Computed values

* aqueous [Ti(H3SiO4)2(H2O)4]²⁺, octahedral, singlet, ligand bound by 2 O, protonated at O ×6; ligand, in any protonation state: silicate: B3LYP-D4/C-PCM with no outer waters distance between titanium and the coordinating oxygen of the ligand 1.789 Å, shortest Ti–O(water) distance 2.053 Å, largest Ti–O_w bond distance 2.109 Å